DFT results

GGA-PBEsol predicts that a substitutional magnesium impurity at the bismuth site (site 1 of 2) in Bi2O5Sr2 (space group P21/m, monoclinic) (1 in 8) has a substitution energy of -0.21 eV.
r²SCAN+rVV10 predicts that La4Fe4Si5Ge3 (space group Cm) has a density of states within about 0.4 eV of the Fermi level of 0.523 states/eV per atom.